Calculated properties

Formula & Space group & Functional & Result \\
\hline
tetragonal lithium cyanamide (Li2CN2) & #139 & r2SCAN & electronic permittivity 3.03; lowest optical vibration at Γ 144 cm⁻¹; highest vibration at Γ, with the longitudinal shift 2228 cm⁻¹ \\
orthorhombic Na2BeSe2 & #72 & r2SCAN & electronic permittivity 4.23 \\
NaAlBr4 & I-42m & r2SCAN & electronic permittivity 2.76 \\
monoclinic Li2ZnF4 & #12 & r2SCAN & electronic permittivity 2.00 \\